Simulation summary

Crystal  Symmetry  Theory  Reflectivity at 450 nm [%]  Reflectivity at 550 nm [%]  Reflectivity at 633 nm [%]  Reflectivity at 650 nm [%]
CuPd₆Sb  No. 12  r²SCAN  57  61  64  65
Bi₃PtPd₄Ba₂  No. 115  r2SCAN+rVV10  33  49  51  49
Sc3Mg2Cu2  Cmmm  r²SCAN  53  57  58  59
CoZn  P4/mmm  r²SCAN  50  51  57  59
Sn₂Ag₂Mg₂Sr  No. 166  r²SCAN  52  49  49  49
AlZnYLa  No. 216  r²SCAN  62  57  55  56
Nb2VIr  Ama2  r²SCAN  62  67  66  66
Sc6RuAs2  P-62m  r²SCAN  40  35  44  46
Mg6Ag2Zn  Immm  r²SCAN  85  85  84  83
GaNiSc  No. 12  r²SCAN  49  53  56  56
Co₂Pr₅B₆  No. 166  r²SCAN  57  57  54  53
Pd₂SrAsP  No. 107  r²SCAN  46  47  48  46
Al₄Ag₄Mg₅  No. 87  r²SCAN  79  78  75  76
NbTiBa₂O₆  No. 225  r2SCAN+U  12  8  4  3
Ag₃MgY₄  No. 47  r²SCAN  41  47  50  51
ZnPtLaGe₂  No. 129  r²SCAN  51  51  50  50
Ir₂MoTa  No. 123  r²SCAN  54  55  53  52
Pt₂YCa  No. 123  r²SCAN  47  61  68  68
Ni₄ScCa  No. 216  r²SCAN  51  61  58  58
Ca2Cu3Ga6  P-62m  r²SCAN  56  60  64  65
Ru₄Ta₃Sc  No. 47  r²SCAN  54  52  49  48
Mg5Au6Sn  Cmmm  r²SCAN  81  81  82  82
AgRhCa₂  No. 123  r²SCAN  57  60  64  65
AlMnCrTi  No. 216  r²SCAN  50  53  54  54
SnGa₂Ni₉  No. 123  r²SCAN  59  69  68  68
Pd₄Ba₃P₄  No. 12  r²SCAN  29  33  38  38
Sn₃Ir₄Sr₂Sb  No. 115  r²SCAN  42  52  61  62
omega-columbium  -  r²SCAN  61  66  67  67
cobalt monoboride (CoB)  No. 63  r²SCAN  49  54  53  52
Fe3Zn5  Cmmm  r²SCAN  48  49  54  55
Al₄PtCa  No. 63  r²SCAN  58  59  60  60
VCr2Mn  I4/mmm  r²SCAN  52  58  55  54